Crystal, Case, Functional, Remark, Result
gas-phase silylation Ni(dmap)2 + SiH2Cl2 → Ni(SiHCl2)(dmap) + Hdmap, "Hdmap: 1-dimethylamino-2-propanol, dmap: 1-dimethylamino-2-propoxide", ωB97X-D3(BJ), spin-contaminated, S(TS) − S(separated reactants) at 298 K and 1 bar on the singlet spin surface -184.2 J/(mol K); zero-point energy of the singlet transition state relative to the separated reactants 11.5 kJ mol⁻¹
reaction of SiH2ClN(CH3)2 with HCl to form SiHCl2N(CH3)2 and H2 in the gas phase, -, ωB97X-D3(BJ), -, S(TS) − S(separated reactants) at 298 K and 1 bar on the singlet spin surface -142.6 J/(mol K); zero-point energy of the singlet transition state relative to the separated reactants 3.9 kJ mol⁻¹
the gas-phase protolysis Si(CH3)3(N(CH3)2) + CH3SH → Si(CH3)3(SCH3) + HN(CH3)2, -, ωB97X-D3(BJ), -, S(TS) − S(separated reactants) at 298 K and 1 bar on the singlet spin surface -189.3 J/(mol K); zero-point energy of the singlet transition state relative to the separated reactants 17.0 kJ mol⁻¹
gas-phase reaction Mo(cyclo[CH2CHCHCHCHCHCH])(CO)2 + Si(NH2)(OSiH3)3 → MoH(NHSi(OSiH3)3)(cyclo[CH2CHCHCHCHCHCH])(CO)2, second reactant: a molecular model of an amino group on oxide; surface modeled: silicon oxynitride, ωB97X-D3(BJ), -, S(TS) − S(separated reactants) at 298 K and 1 bar on the singlet spin surface -221.8 J/(mol K); zero-point energy of the singlet transition state relative to the separated reactants -6.6 kJ mol⁻¹
gas-phase reaction WCl5 + SiH3OH → W(OSiH3)Cl4 + HCl, "second reactant: a molecular model of a lone silanol, in its smallest model; surface modeled: silica", ωB97X-D3(BJ), -, activation entropy at 298 K and 1 bar relative to the separated reactants on the doublet surface -170.4 J/(mol K); change in zero-point energy on going from the free reactants to the doublet transition state -6.7 kJ mol⁻¹
gas-phase insertion MoHCp(CO)3 + SiCl2 → Mo(SiHCl2)Cp(CO)3, -, ωB97X-D3(BJ), -, S(TS) − S(separated reactants) at 298 K and 1 bar on the singlet spin surface -183.0 J/(mol K); zero-point energy of the singlet transition state relative to the separated reactants 5.5 kJ mol⁻¹
the gas-phase protolysis ZrCl4 + CH3SH → Zr(CH3S)Cl3 + HCl, -, ωB97X-D3(BJ), -, S(TS) − S(separated reactants) at 298 K and 1 bar on the singlet spin surface -141.3 J/(mol K); zero-point energy of the singlet transition state relative to the separated reactants -3.7 kJ mol⁻¹
reaction of Ru(OH)F4 with H2O to form Ru(OH)2F3 and HF in the gas phase, -, ωB97X-D3(BJ), -, "ΔS‡(298 K, 1 bar), quartet surface, from separated reactants -166.1 J/(mol K); ΔZPE‡, quartet, vs. separated reactants 5.0 kJ mol⁻¹"
ligand redistribution ScBr3(g) + SiH2I2(g) → ScBr2I(g) + SiH2BrI(g), -, ωB97X-D3(BJ), -, S(TS) − S(separated reactants) at 298 K and 1 bar on the singlet spin surface -176.7 J/(mol K); zero-point energy of the singlet transition state relative to the separated reactants 2.3 kJ mol⁻¹
gas-phase abstraction Rh(EtCp)(CO)2 + Cl → Rh(cyclo[C(CH2CH2)CHCHCHCH])(CO)2 + HCl, -, ωB97X-D3(BJ), -, activation entropy at 298 K and 1 bar relative to the separated reactants on the doublet surface -122.3 J/(mol K); change in zero-point energy on going from the free reactants to the doublet transition state -19.6 kJ mol⁻¹
gas-phase ligand exchange between Sb(N(CH3)2)3 and SiH4 yielding Sb(N(CH3)2)2(SiH3) and HN(CH3)2, -, ωB97X-D3(BJ), -, S(TS) − S(separated reactants) at 298 K and 1 bar on the singlet spin surface -132.7 J/(mol K); zero-point energy of the singlet transition state relative to the separated reactants -1.7 kJ mol⁻¹
gas-phase PH3 activation by Ru(C6H6) through oxidative addition to yield RuH(C6H6)(PH2), -, ωB97X-D3(BJ) (ωB97X-V for some structures), -, S(TS) − S(separated reactants) at 298 K and 1 bar on the singlet spin surface -155.5 J/(mol K); zero-point energy of the singlet transition state relative to the separated reactants 8.2 kJ mol⁻¹
the gas-phase oxidative addition CuI + H2O → CuH(OH)I, -, ωB97X-D3(BJ), -, "activation entropy ΔS‡ at 298 K and 1 bar (triplet pathway, relative to isolated reactants) -107.9 J/(mol K); zero-point energy contribution to the activation enthalpy relative to the separated reactants on the triplet pathway -13.2 kJ mol⁻¹"
protonolysis channel of the gas-phase SnCl4 + (CH3)2NNH2 reaction leading to Sn(CH3N(CH3)NH)Cl3 + HCl, -, ωB97X-D3(BJ), -, S(TS) − S(separated reactants) at 298 K and 1 bar on the singlet spin surface -162.8 J/(mol K); zero-point energy of the singlet transition state relative to the separated reactants -11.1 kJ mol⁻¹
homogeneous gas reaction W(CH3)6 + SiCl2 → W(SiCl2CH3)(CH3)5 (bond insertion), -, ωB97X-D3(BJ) (ωB97X-V for some structures), -, S(TS) − S(separated reactants) at 298 K and 1 bar on the singlet spin surface -178.2 J/(mol K); zero-point energy of the singlet transition state relative to the separated reactants 1.9 kJ mol⁻¹
the gas-phase protolysis Nb(OH)F4 + H2O → Nb(OH)2F3 + HF, -, ωB97X-D3(BJ), -, S(TS) − S(separated reactants) at 298 K and 1 bar on the singlet spin surface -158.7 J/(mol K); zero-point energy of the singlet transition state relative to the separated reactants 4.7 kJ mol⁻¹